Formula; Symmetry; Case; Functional; Remark; Result
Mo(110), with half a layer of O in threefold hollows (2×1); -; C atom (bonded to 3 H and C) of intact adsorbed butanal, coverage 0.89 per nm²; r²SCAN+rVV10; -; "d_C-H 1.09 Å; interatomic distance between bonded C atoms 1.52 Å; z − z(top heavy atom of the adsorbate-free surface) 3.5 Å"
Ru(0001) surface with a 1/4 ML p(2×2) oxygen adlayer in hcp hollow sites; -; C atom (bonded to H and 2 O) of intact adsorbed HCOOH, θ = 0.99 nm⁻²; r²SCAN+rVV10; -; "d_C-H 1.09 Å; shortest C-O bond distance 1.23 Å; longest C–O bond length 1.29 Å; z − z(top heavy atom of the adsorbate-free surface) 2.0 Å"
NH₂/H-terminated AlN(101̄0) (one NH₂ on each top-layer Al, one H on each top-layer N); -; "C atom (in C2H7AlN; bonded to 2 H, C and Al) of the adsorbed product of the step N-AlEt2* + NH3 → N-AlEt(NH2)* + C2H6 (earlier: AlEt3 monomer binds at N-H and loses Et as C2H6), θ = 1.08 nm⁻²"; r²SCAN+rVV10; the product may have lower forms; "d_C-H 1.10 Å; interatomic distance between bonded C atoms 1.54 Å; d_C-Al 2.00 Å; z − z(top heavy atom of the adsorbate-free surface) 1.4 Å"
α-cristobalite SiO2(101) with 4.9 single silanols per nm²; -; "C atom (in C6H16HfN2; bonded to 3 H and C; one of 2 alike) of the adsorbed product of the step O-H* + O-Hf(NEtMe)3* → (O)2Hf(NEtMe)2* + HNEtMe (earlier: Hf(NEtMe)4 binds at O-H and loses NEtMe as HNEtMe), coverage 0.61 per nm²"; r²SCAN+rVV10; the product may have lower forms; "d_C-H 1.09 Å; interatomic distance between bonded C atoms 1.52 Å; z − z(top heavy atom of the adsorbate-free surface) 1.6 Å"
pristine (0001) facet of β-phase Si₃N₄; -; "C atom (bonded to 3 H and N; 2.0 Å above the adsorbate-free surface's top heavy atom) of intact adsorbed SiMe3(NMe2), θ = 0.67 nm⁻²"; r²SCAN+rVV10; "the surface is metastable, as it has a lower form; at best metastable, as a reacted form is lower"; "d_C-H 1.09 Å; d_C-N 1.51 Å"
ordered Hf₀.₅Zr₀.₅O₂; Pc, no. 7; complex of a C-on-O substitution and H at an interstitial site, orthorhombic (polar), (001) planes occupied alternately by Hf and Zr, defect charge +3, O site with CN = 3, C1 local symmetry; r2SCAN meta-GGA; the structure may be metastable in r2SCAN; "C-H bond distance at the defect site 1.095 Å; total spin magnetic moment 0 μ_B"
TiN(111) with a complete O monolayer at the would-be N positions and 1/3 ML of H bound to O; -; "C atom (in C7H18NSi, which has no bond to the surface; bonded to 3 H and Si; C-Si 1.87 Å) of reacted trimethyl(pyrrolidino)silane (turned into C7H18NSi (with H from the slab, with no bond to the surface)), θ = 1.08 nm⁻²"; r²SCAN+rVV10; "an idealized termination; other products may be lower"; "d_C-H 1.09 Å; z − z(top heavy atom of the adsorbate-free surface) 5.2 Å"
(OH + H)/Si(100)-(2×1) (one pair per dimer, all OH on one side of the row); -; "C atom (in C6H16HfN2; bonded to 3 H and C; one of 2 alike) of the adsorbed product of the step O-H* + O-Hf(NEtMe)3* → (O)2Hf(NEtMe)2* + HNEtMe (earlier: Hf(NEtMe)4 binds at O-H and loses NEtMe as HNEtMe), θ = 0.85 nm⁻²"; r²SCAN+rVV10; the product may have lower forms; "d_C-H 1.09 Å; interatomic distance between bonded C atoms 1.53 Å; z − z(top heavy atom of the adsorbate-free surface) 2.6 Å"